r²SCAN with HSE06 band edges predicts that I replacing P in B3 aluminum phosphide (remark: a charge may not be stable) has a zero phonon line (hole capture at charge +1) of 1.89 eV, a relaxation energy (hole capture at charge +1) of 0.32 eV, a mean phonon energy (hole capture at charge +1) of 33 meV, a lower bound on the Huang Rhys factor (hole capture at charge +1) of 9.6, a classical barrier to nonradiative capture (hole capture at charge +1) of 1.95 eV and an emission width at 300 K (hole capture at charge +1) of 0.32 eV.

DFT (r2SCAN) gives TiSi2 (Fddd) (C54 structure, axes b < a < c, in hydrostatic tension) a lowest phonon frequency (over a small supercell's wavevectors without the translations, negative if imaginary, at 6% mean linear strain) of 3.40 THz and a lowest phonon frequency (over a small supercell's wavevectors without the translations, negative if imaginary, at 8% mean linear strain) of 2.17 THz.

LAK on r²SCAN geometries predicts that a Ga atom (bonded to 4 O; to 5 O without the defect; 3.77 Å from the defect) at interstitial H (charge -1; as H on metal; nearest metals Zn at 1.7 Å, In at 2.0 Å, Ga at 3.0 Å, In at 3.3 Å and Zn at 3.4 Å) in amorphous phase of In-Ga-Zn-O with 3:2:1 cation stoichiometry (remark: such values missed their lab check; a learned potential made the glass; usually not the lowest form at this charge; includes a lasting rearrangement of the glass) has a quadrupole coupling C_Q of ⁷¹Ga of 14.2 MHz.

rev-vdW-DF2 gives AlBrCl adsorbed on Al-terminated D023-ZrAl3(110) a shortest bond from adsorbate Al to surface Zr of 2.70 Å, a shortest bond from adsorbate Al to surface Al of 2.92 Å, a shortest bond from adsorbate Br to surface Al of 2.88 Å, a shortest bond from adsorbate Cl to surface Al of 2.64 Å, a Al-Br bond length within the adsorbate of 2.39 Å and a Al-Cl bond length within the adsorbate of 2.23 Å.

PBEsol ΔSCF on r²SCAN+rVV10 geometries predicts that a C atom (in C3H9Si; bonded to 3 H and Si; one of 3 alike) of reacted SiHMe3 (split into C3H9Si (on O) and H (on Zn)) on hydroxylated wurtzite ZnO(0001) (5.6 bridging OH/nm²) (coverage 0.92 per nm²) (remark: not checked against measurements; the slab has an unscreened polarization field; other products may be lower) has a core-level C 1s binding-energy shift (relative to C bonded to 3 H and Si in gaseous SiHMe3) of -2.64 eV.

ωB97M-V//ωB97X-D3(BJ) predicts that gaseous VPhCl3⁺ (cation of: trichloro(phenyl)vanadium) has a ground-state spin multiplicity of 1.

r²SCAN+rVV10 on rev-vdW-DF2 geometries gives an ordered monolayer of the alkyne C20H38 (R-C≡CH → RCC* + ½ H2, R = octadecyl) on bare Al(111) (3.63 molecules per nm², 1 per cell) (remark: not checked against measurements) a work function of the uncoated surface of 4.17 eV.

DFT (r2SCAN) predicts that polar orthorhombic (Pca21) ZrO2 with Lu on 6.25% of the cation sites and compensating vacancies on 1.56% of the O sites ((111) film at -2% biaxial strain, one quasi-random Zr30Lu2O63 cell, uniform polarization reversal through the tetragonal structure) (remark: not checked against measurements) has an energy of the reversed state relative to the start, with the dopants left in place of 8.6 meV per formula unit and a spontaneous polarization (half the charge switched along c) of 50.0 μC/cm².

r²SCAN with semicore states gives an O atom (bonded to 2 In and 2 Zn at 1.94 to 2.28 Å) in amorphous In-Ga-Zn oxide (In:Ga:Zn = 2:1:3) (defect-free, quenched sample 6) (remark: such values missed their lab check; a learned potential made the glass) a quadrupole coupling C_Q of ¹⁷O of 1.53 MHz.

PW6B95-D3(BJ)//ωB97X-D3(BJ) gives the gas-phase metathesis reaction Pt(C5H7O2)2 + SiCl4 ⟶ Pt(C5H7O2)Cl + SiCl3OC(CH3)(CHC(CH3)(O)) (acac: acetylacetonate) (remark: not checked against measurements) a transition-state enthalpy at 298 K (relative to the separated reactants, singlet path, step 1 of 2) of 114.8 kJ/mol.

DFT (r2SCAN) gives V_O–S complex near the a-SiO2/a-InGaZnO4 interface (5.6 Å into the amorphous SiO2 from interface 1) (remark: one site in one model; a lower state of another sort isn't counted; includes a wider rearrangement of the stack; not checked against measurements) a binding energy (positive if bound) relative to a free S atom (charge +2 before and after) of 1.41 eV and a binding energy (positive if bound) relative to a free S atom (Fermi level at the VBM of amorphous InGaZnO4) of 1.41 eV.

HISS predicts that a near-interfacial Ge DB with three back bonds to Si in a stack of SiO2 on strain-relaxed (001) Si0.75Ge0.25 (0.5 Å into the Si0.75Ge0.25 from interface 2, total charge 0, reaction: Ge• + H2O → Ge-OH + H) (remark: one path at one site in one model; the released atom ends up bonded, not free; not checked against measurements) has an energy of the initial state relative to the neutral dangling bond alone and H2O in the gas of -0.13 eV and an energy of the transition state relative to the neutral dangling bond alone and H2O in the gas of 1.95 eV.

DFT (r2SCAN) gives polar orthorhombic (Pca21) ZrO2 with Zn on 3.12% of the cation sites and compensating vacancies on 1.56% of the O sites ((001) film at +2% biaxial strain, one quasi-random Zr31ZnO63 cell, uniform polarization reversal with the polar and spacer layers swapping roles) (remark: the same calculation in r2SCAN+rVV10 missed its lab check; real films switch at far lower fields) an intrinsic coercive field from the path's steepest slope (forward) of 23.7 MV/cm and an intrinsic coercive field from the path's steepest slope (backward) of 35.0 MV/cm.

HSE06 ΔSCF on r²SCAN+rVV10 geometries predicts that a C atom (bonded to 2 H, C and Al; one of 2 alike) of intact adsorbed AlEt3 on clean GaAs(110) (coverage 0.74 per nm²) (remark: its lab check passed, but had no case like this; partly dissociated, with a bond stretched by over 18%) has a core-level C 1s binding energy (from the vacuum level of the adsorbate-free surface, calibrated to one measured line) of 288.55 eV.

LAK on r²SCAN geometries predicts that an O atom (bonded to 2 In and 1 Zn at 2.07 to 2.10 Å) in a-InZnO (In:Zn = 5:1) (defect-free, quenched sample 3) (remark: such values missed their lab check; a learned potential made the glass) has a quadrupole coupling C_Q of ¹⁷O of -3.91 MHz.

LDA on PBEsol geometries predicts that Zr randomly substituted for Al in copper dialuminide (I4/mcm, no. 140) (2.9 per 100 lattice sites, or 4% of the Al sites) (remark: many defects may have changed form on relaxing) has a density of states at the Fermi level of 0.34 states/(eV atom).

DD-PBE0 on HSE06 geometries gives the complex formed by Ge replacing Si and an interstitial Na atom in alpha-quartz silica (P3_221, no. 154) (charge 0, spin 1/2, about C1 symmetry, nucleus: Ge with 4 O at 1.82 to 1.91 Å, part of the defect and with the most spin) (remark: this charge is never the stable one; the isotropic part lacks core polarization) an isotropic ⁷³Ge hyperfine coupling a of -791 MHz and an axial ⁷³Ge hyperfine coupling b (A∥ = a + 2b) of -15.5 MHz.

harmonic transition-state theory on RPBE//rev-vdW-DF2 predicts that the step H2* + F* → HF* + H* on Al/Rh-terminated RhAl(110) at a pre-existing F coverage of 9.9 per nm² (1.01 nm² cell) (remark: the surface itself rearranges; it may split as it lands; the layer rearranges into a lower form than its reference; the layer has a lower arrangement that the search missed; the barrier may be too high, as the path starts above the reactants' lowest state; the search may have missed a lower arrangement of the layer; may include a further rebuilding of the surface; only an estimate, as no saddle converged) has a log10 of the forward rate constant in s⁻¹ (200 °C, per site at unit coverages) of 3.6, a log10 of the forward rate constant in s⁻¹ (300 °C, per site at unit coverages) of 5.2 and a log10 of the forward rate constant in s⁻¹ (400 °C, per site at unit coverages) of 6.4.

r²SCAN-D4/SMD//B3LYP-D4 gives aqueous-phase Si–Cl bond breaking induced by the OH⁻ ion in Si(SiH3)3–Cl (model cluster for halogen-etched silicon) (6 further explicit waters, etchant at 1 mol/L, direct path with no adduct) (remark: this method missed its lab check; no saddle was found, so a constrained structure stands in for it) a Gibbs energy of the transition state relative to the separated reactants (Si-O forms, Si-Cl breaks and H transfer, 25 °C) of 30.6 kJ/mol.

HSE06 on r²SCAN geometries gives the recoil ejection of H from the surface of (0001) surface of β-Si3N4 bearing 6.0 Si-H and 6.0 NH per nm² (kick along the outward normal to the H atom, which has 1 H-N bond to the surface and lies 0.37 Å below the highest atom, 1.50 nm² cell at 0 K) (remark: not checked against measurements) a frozen-atom removal energy (to take neutral H far away with every atom frozen) of 4.92 eV.

r²SCAN with semicore states predicts that a Ga atom (bonded to 5 O at 1.84 to 2.25 Å) in amorphous In-Ga oxide (In:Ga = 3:1) (defect-free, quenched sample 8) (remark: such values missed their lab check; a learned potential made the glass) has a quadrupole coupling C_Q of ⁷¹Ga of -23.0 MHz.

DFT (r2SCAN) gives the complex formed by a substitutional Bi atom and a substitutional P atom in germanium (net spin 0 μB at charge +2 and 1 μB at charge +1) (remark: one charge is never the lowest (negative U); the pair isn't bound at some charges; such values missed their lab check) a relaxation energy (charge +2, from the geometry of charge +1) of 0.17 eV, a Huang Rhys factor (charge +2, from the geometry of charge +1) of 12, an effective phonon energy (charge +2, along the +2/+1 configuration coordinate) of 14 meV and an effective phonon energy (charge +1, along the +2/+1 configuration coordinate) of 10 meV.

DFT (r2SCAN) gives a single interstitial Ni atom in a-La2O3 (charge 0, mean over cells' lowest sites) (remark: a learned potential made the glass; charge or spin leaves the guest in some cells) a Bader charge of Ni of 0.06 e and a net spin moment of 0.7 μB.

PBE0-D3(BJ)//ωB97X-D3(BJ) predicts that the reactant complex of the gas-phase abstraction W((CH3)3CN)2(N(CH3)2)2 + OH → W((CH3)3CN)2(CH3NCH2)(N(CH3)2) + H2O (doublet) (remark: not checked against measurements) has an enthalpy at 298 K relative to the separated reactants of -162.7 kJ/mol.

DD-RSH-CAM predicts that Pd replacing Mg in magnesium aluminate spinel has a zero phonon line (hole capture at charge -1) of 5.58 eV, a relaxation energy (hole capture at charge -1) of 1.13 eV, a mean phonon energy (hole capture at charge -1) of 85 meV, a lower bound on the Huang Rhys factor (hole capture at charge -1) of 13.3, a classical barrier to nonradiative capture (hole capture at charge -1) of 4.37 eV and an emission peak if radiative (hole capture at charge -1) of 4.45 eV.

ωB97X-D3(BJ) gives the activated complex in the gas-phase protolytic reaction between ReCl5 and N2H4 that yields Re(NH2NH)Cl4 and HCl (triplet path) a H-Cl distance (forming bond) of 1.52 Å and a H-Cl Mayer bond order (forming bond) of 0.56.

r²SCAN with semicore states predicts that an O atom (bonded to 1 In and 2 Ga at 1.86 to 2.24 Å) in amorphous In-Ga-Zn oxide (In:Ga:Zn = 2:3:1) (defect-free, quenched sample 3) (remark: such values missed their lab check; a learned potential made the glass) has a quadrupole coupling C_Q of ¹⁷O of 4.97 MHz.

ωB97M-V/SMD//B3LYP-D4 with no outer waters predicts that [Fe(C3H2O4)3]3- (solvent: water) (octahedral, sextet, ligand bound by 6 carboxyl O; ligand, in any protonation state: malonate) has an intrinsic atomic orbital charge on Fe of 1.90 e, a mean intrinsic atomic orbital charge per malonate ligand of -1.63 e and a spin population on Fe of 4.33.

LAK on r²SCAN geometries predicts that a Ga atom (bonded to 4 O; 3.67 Å from the defect) at an O vacancy holding two H (charge 0; as two H on metals; the missing O was bonded to 2 In and 2 Zn; nearest metals In at 2.0 Å, Zn at 2.1 Å, Zn at 2.2 Å, In at 2.9 Å and Ga at 3.1 Å) in amorphous phase of In-Ga-Zn-O with 1:1:4 cation stoichiometry (remark: such values missed their lab check; a learned potential made the glass) has a quadrupole coupling C_Q of ⁷¹Ga of -25.5 MHz.

harmonic transition-state theory on RPBE//rev-vdW-DF2 predicts that the reaction Rh(Me-amd)(CO)2* → Rh(CO)2* + Me-amd* on Rh(111) precovered with 15.9 Zn per nm² (1.57 nm² cell, Me-amd: N,N'-dimethylacetamidinate) (remark: the saddle is mainly another motion than the bond's breaking; may be too fast, as any rise to the separated fragments isn't counted) has a log10 of the reaction probability per collision from the gas (300 °C) of -13.0.

r²SCAN+rVV10//rev-vdW-DF2 gives the reaction Ir(cod)(Cp)* → Ir(Cp)* + cod* on Ir(111) precovered with 5.6 CO per nm² (1.61 nm² cell, cod: 1,5-cyclooctadiene) (remark: the same calculation in rev-vdW-DF2 missed its lab check on clean surfaces' barriers; the barrier may be too high, as the path starts above the reactants' lowest state; DFT didn't follow the whole path; the clean surface's value is doubtful) an energy of the transition state less that on the clean surface, both relative to the gas of 0.27 eV.

r²SCAN-D4//ωB97X-D3(BJ) gives the reactant complex of the gas-phase abstraction Ir(EtCp)(CO)2 + H → Ir(cyclo[C(CHCH3)CHCHCHCH])(CO)2 + H2 (doublet) (remark: not checked against measurements) an enthalpy at 298 K relative to the separated reactants of -120.0 kJ/mol.